Simulation summary

Formula  Case  Functional  Remark  Result
a single Mg adatom on Ir(111)  -  PBEsol  the same calculation in r2SCAN+rVV10 missed its lab check on metal adatoms  adsorption energy from the free atom (negative if bound) -2.819 eV
bare wurtzite ZnO(10-10) surface  surface O atom (bonded to 4 Zn; 0.1 Å below the adsorbate-free surface's top heavy atom) beside the adsorbed product of the step WF6 → WF5* + F*, θ = 0.75 nm⁻²  HSE06 ΔSCF on r2SCAN+rVV10 geometries  its lab check passed, but had no case like this; the product may have lower forms  core-level O 1s binding energy (from the vacuum level of the adsorbate-free surface, calibrated to one measured line) 535.04 eV; core-level O 1s binding-energy shift (relative to the substrate's own line) -0.33 eV
amorphous In-Ga-Zn oxide (In:Ga:Zn = 1:1:4)  O atom (bonded to 1 Ga and 2 Zn; to 1 Ga and 3 Zn without the defect; 3.89 Å from the defect) at interstitial H (charge +1; as a hydroxyl; nearest metals Zn at 2.4 Å, In at 2.5 Å, Zn at 2.5 Å, In at 2.6 Å and Zn at 2.7 Å)  HSE06 on r2SCAN geometries  such values missed their lab check; a learned potential made the glass; includes a lasting rearrangement of the glass  quadrupole coupling C_Q of ¹⁷O 4.30 MHz
the reaction SiCl4* → SiCl3* + Cl* on Ru/Si-terminated CsCl-type RuSi(110) precovered with 6.2 Cl per nm²  0.97 nm² cell  RPBE//rev-vdW-DF2  the search may have missed a lower arrangement of the layer; DFT didn't follow the whole path; the clean surface's value is doubtful  energy of the transition state less that on the clean surface, both relative to the gas 1.59 eV